At the r²SCAN+SOC level, aluminum substituting for silicon (AlSi) in Ag₂CuSiS₄ (I4̄) (site fraction 1/4) shows a density of electronic states g(E) within roughly 0.4 eV on either side of the Fermi level of 0.590 states/eV per atom.